First-principles data

Crystal	Space group	Functional	Remark	Bulk modulus [GPa]
Sc5ZrP6	C2/m	DFT-PBEsol	-	111
ordered Ga₀.₂₅Al₀.₇₅Sb₀.₂₅P₀.₂₅As₀.₅	Amm2	DFT-HSE06	-	72
Mg₃TiNi₄	P4/mmm	DFT-PBEsol	-	105
CsLiCdO2	P-1	DFT-PBEsol	doubtful: it relaxed to a cell whose proportions differ from the given one's by over 8%	48
Sc₄FeRh₃	I4/mmm	DFT-PBEsol	-	149
Y₄ZnAl₃	P4/mmm	DFT-PBEsol	-	68
CsCaAt₃	Cmcm	PET-MAD-S 1.6 (machine-learned potential)	-	12
MoW₂Ge₃Si₃	Amm2	PET-OMAD-S (machine-learned potential)	-	196
Zr₂ZnIn	I4/mmm	PET-OMat-S (machine-learned potential)	-	92
Pb2Sn4S3Se3	P-3m1	DFT-PBEsol	-	58
Ta2Ti5WMo4	I4/mmm	MACE-MPA-0 (machine-learned potential)	-	150
Hf₅NbC₃	P31m	PET-OMat-S (machine-learned potential)	-	145
LaSc2AlO6	R3	DFT-PBEsol	-	176
Ra₂MgF₆	I4/mmm	DFT-PBEsol	-	63
MgTiZn	P4/nmm	PET-MAD-S 1.6 (machine-learned potential)	-	65
ordered Ta₀.₅Nb₀.₅N	P6̄2m	PET-OMat-S (machine-learned potential)	-	333